{"formula": "Zr6C3N", "sg": "C2", "xc": "AM05", "remark": "doubtful: it includes the strain energy of another functional's geometry", "energy of mixing from Zr3N2 and Zr3C2 in the Immm structure [meV/atom]": -14.67}